r2SCAN predicts that Al3Ir (P63/mmc) (Na3As-type crystal, [0001] tensile test, cell otherwise free to relax) has a length of the most stretched Ir–Al bond at 0% tensile strain of 2.552 Å, a length of the most stretched Ir–Al bond at 1% tensile strain of 2.578 Å, a length of the most stretched Ir–Al bond at 2.5% tensile strain of 2.618 Å, a length of the most stretched Ir–Al bond at 5% tensile strain of 2.687 Å, a length of the most stretched Ir–Al bond at 7.5% tensile strain of 2.761 Å and a length of the most stretched Ir–Al bond at 10% tensile strain of 2.840 Å.